DFT results

Task: estimate the HSE06 result for NaPVO4 (space group I-4) (on the lattice of NaBVO4).
Answer: net magnetization 0.4 μ_B/atom

Q: What does r2SCAN+rVV10 give for MoCo2 (space group Immm) (+2% biaxial strain in the (001) plane)?
A: The net magnetization is 0.8 μ_B/atom.

Q: What does PBEsol give for Cd2MnSe3 (space group P63mc) (on the lattice of Cd2MnS3)?
A: The net magnetization is 0.8 μ_B/atom.

Q: What does PBEsol give for D03 Fe3Ga (space group Fm-3m)?
A: The net magnetization is 1.5 μ_B/atom.